DFT results

crystal  space group  system  functional  remark  result
P42/nmc tetragonal ZrO<sub>2</sub> containing 12.5% germanium on the metal sites  -  fully relaxed, single Zr<sub>28</sub>Ge<sub>4</sub>O<sub>64</sub> SQS  DFT-HSE06  not checked against measurements; the tetragonal cell is distorted, and is tetragonal only on average  calculated band gap (counting any defect levels) 5.5 eV
reaction Mo(PhEt)2* + O* → Mo(cyclo[C(CHCH3)CHCHCHCHCH])(PhEt)* + OH* on Mo(110)  -  PhEt: ethylbenzene  optB88-vdW//rev-vdW-DF2  this method puts whole depositions too far uphill  reaction energy (each species adsorbed separately) -2.09 eV
silicon carbide  P6<sub>3</sub>mc, #186  Ti on Si's site at the C core of the basal 90° Shockley partial, 4H polytype, Burgers vector 1/3⟨1-100⟩, line along ⟨11-20⟩, glide plane (0001), core structure: glide set, with the single-period reconstruction, one defect per 12.3 Å of line  HSE06 on r2SCAN geometries  the same calculation in r2SCAN missed its lab check in Si  binding energy to the dislocation (positive if they attract, Fermi level 0.51 eV above the valence band) 1.11 eV; binding energy to the dislocation (positive if they attract, Fermi level 2.61 eV above the valence band) 1.50 eV
α-cristobalite SiO<sub>2</sub>(101) terminated by 4.9 non-geminal single silanol groups per nm²  -  reaction O-SiMe3* + NH2 → O-SiMe2(CH2)* + NH3 (hydrogen abstraction by a radical; following O-H* + SiMe3(NMe2) → O-SiMe3* + HNMe2; the grafted Si is bonded to one O of the surface), A = 1.63 nm² per surface cell  transition-state theory on ωB97M-V//r2SCAN+rVV10 with a CCSD(T) cluster correction  not checked against measurements; depends on whether the radical takes a hydrogen bond  log10 of the rate of crossing the barrier in s⁻¹ (from the gas at 1 Torr, per free site, 100 °C) -2.2; log10 of the rate of crossing the barrier in s⁻¹ (from the gas at 1 Torr, per free site, 200 °C) -1.1; log10 of the rate of crossing the barrier in s⁻¹ (from the gas at 1 Torr, per free site, 300 °C) -0.3; log10 of the rate of crossing the barrier in s⁻¹ (from the gas at 1 Torr, per free site, 400 °C) 0.3; log10 of the rate constant of crossing the barrier in s⁻¹ (from the adsorbed state, 100 °C) 3.4; log10 of the rate constant of crossing the barrier in s⁻¹ (from the adsorbed state, 200 °C) 5.5
non-crystalline InGaZnO<sub>4</sub>  -  O atom (bonded to 1 Ga and 2 Zn; 3.20 Å from the defect) at an O vacancy (charge 0; the missing O was bonded to 2 Ga and 2 Zn; nearest metals Ga at 1.4 Å, Zn at 1.6 Å, Zn at 2.3 Å, Ga at 2.4 Å and Zn at 3.5 Å)  DFT-r2SCAN  such values missed their lab check; a learned potential made the glass  quadrupole coupling C_Q of ¹⁷O 5.27 MHz; field-gradient asymmetry η 0.41
alpha-aluminum oxide  -  H<sub>i</sub> center, net charge -1 per defect, number density 1 x 10^20/cm^3, scattering by free charge carriers excluded  PBEsol (partly with r2SCAN force constants) + T-matrix and Boltzmann transport  the same calculation in r2SCAN missed its lab check on dopants that give free carriers; the defect's scattering is probably a little low  mean phonon-defect scattering rate from the force-constant change alone (2 THz) 0.69 ns⁻¹; mean phonon-defect scattering rate from the force-constant change alone (3 THz) 3.6 ns⁻¹; mean phonon-defect scattering rate from the force-constant change alone (4 THz) 12 ns⁻¹; mean phonon-defect scattering rate from the force-constant change alone (6 THz) 95 ns⁻¹; mean phonon-defect scattering rate from the force-constant change alone (8 THz) 120 ns⁻¹; mean phonon-defect scattering rate from the force-constant change alone (12 THz) 140 ns⁻¹
gaseous TiCl(OMe)⁻  -  doublet, anion of: chloro(methoxo)titanium  ωB97X-D3(BJ)  -  zero-point energy 1.138 eV; lowest harmonic wavenumber 39 cm-1; highest harmonic wavenumber 3011 cm-1
surface reaction cyclo[CH(SiCl<sub>3</sub>)CHCHCHCH]* → cyclo[CH(SiCl<sub>2</sub>)CHCHCHCH]* + Cl* over the Si-terminated (111) plane of CoSi<sub>2</sub>  -  -  RPBE//rev-vdW-DF2  -  energy of the transition state relative to the gas-phase reactant 1.67 eV